Calculated properties

Compound & Space group & Theory & Calculated VBM–CBM gap [eV] \\
\hline
NaGeTeO5 & C2/c & r2SCAN & 0.00 \\
Li3AmP2 & P-3m1 & HSE06 & 0.37 \\